Calculated properties

| compound | symmetry | theory | result |
|---|---|---|---|
| +1.5%-strained surface of HO–Si–Si–H dimers | - | PBE | strain and steric energy penalty 0.03 eV per dimer; ionisation energy I 4.35 eV |
| NdCuO2 | #166 | a learned potential, on slabs that it relaxed and DFT didn't | average surface energy of the equilibrium crystal shape from slabs relaxed with a machine-learned potential rather than DFT 0.82 J/m²; area fraction of the dominant facet family in the Wulff shape (MLIP-relaxed slabs, no DFT relaxation) 84 %; Wulff shape flatness (MLIP-relaxed slabs, no DFT relaxation) 1; elongation of the Wulff construction from slabs optimized with a machine learning interatomic potential but not with DFT 1.51; Wulff shape sphericity (MLIP-relaxed slabs, no DFT relaxation) 0.84 |